ordered BaCd₀.₅Zn₀.₅OS (P3m1) by r²SCAN+rVV10 -> formation energy -1.99 eV/atom
ordered In₀.₈₇₅Ga₀.₁₂₅Se₀.₅S₀.₅ (P3m1), external pressure of 2 GPa by r²SCAN+D3(BJ) -> mean electron effective mass 0.17 m_e
HfMo₂O₁₀Sn (P1̄) by r²SCAN+D3(BJ) -> volume 15.2 Å³/atom
GeO₄U (I4₁/amd) by PBEsol+SOC -> largest spin moment on one atom 1.618 μB, largest orbital moment on one atom, in size 2.282 μB
C2H3P (Cmc21) by r²SCAN+rVV10 -> hole mass (harmonic mean over directions) 2.152 m_e
K2NiF4-type La₂NiO₄, [100]–[001] shear strain: +3.6% by r2SCAN (remark: not the ground state) -> net magnetic moment 0.28 μB/atom
AlNbO₆Sr₂ (P4/mmm) by r2SCAN -> density 5.392 g/cm³, mean distance to the nearest neighbour 2.084 Å, lattice constant a 3.932 Å, lattice constant c 7.792 Å, mean distance from the Sr site to its 2 nearest neighbours 2.597 Å
TiCuPtAl (F-43m) by PBEsol -> density of states within about 0.2 eV of the Fermi level 0.410 states/eV per atom, mean Fermi velocity 2.621 10⁵ m/s, shear modulus (Hill average) 44.20 GPa, Young's modulus (Hill average) 122.6 GPa, Poisson's ratio (Hill average) 0.386